DFT results

r2SCAN ΔSCF gives a Zn atom (neighbours O at 1.90, 1.96, 1.98 and 2.05 Å; nearest metal Zn at 3.07 Å; 2.46 Å from the defect) at interstitial H (charge +1; as a hydroxyl; nearest metals Zn at 2.5 Å, Zn at 2.5 Å, In at 2.8 Å, Zn at 3.4 Å and In at 3.5 Å) in amorphous InGaZnO4 of low density (5.53 g/cm³) (remark: not checked against measurements; a learned potential made the glass; without the cell's charged background, about 0.2 eV higher per unit of positive charge) a core-level Zn 2p binding-energy shift (relative to its element's mean in the defect-free film) of 0.04 eV.